Calculated properties

compound, space group, case, theory, remark, energy of formation [eV]
CoNiSi4, P-1, "neutral silicon self-interstitial, 36-atom host supercell, chemical potentials taken from the elemental phases", SevenNet-l3i5 (machine-learned potential), -, 2.97
Cd3Se2Te, Cmc21, "neutral tellurium monovacancy, 36-atom host supercell, chemical potentials taken from the elemental phases", PBEsol+D3(BJ), doubtful: it includes the strain energy of another functional's geometry, 3.11